Calculated properties

ordered Hf0.5Zr0.5O2 (Pc, no. 7), lanthanum–scandium defect pair (La(Hf)–Sc(Hf)), polar orthorhombic phase, Hf and Zr in alternate (001) planes, charge -1, spin 1/2, about C1 symmetry, nucleus: Zr with 7 O at 2.03 to 2.30 Å, 3.96 Å from the atom with the most spin by PBEsol on HSE06 geometries (remark: this charge is never the stable one; the isotropic part is numerically unsure by about 3 MHz; the isotropic part lacks core polarization) => ⁹¹Zr Fermi contact term A_iso -16.2 MHz
monoclinic ZrO2, nickel replacing zirconium, charge -1, spin 1/2, about C1 symmetry, nucleus: Zr with 7 O at 2.05 to 2.30 Å, 3.8 Å from the atom with the most spin by r²SCAN on HSE06 geometries (remark: hardly checked against measurements for such a metal; the isotropic part is numerically unsure by about 3 MHz; the isotropic part lacks core polarization; in a test radical the isotropic part was over 25% off the all-electron value) => ⁹¹Zr Fermi contact term A_iso 4.36 MHz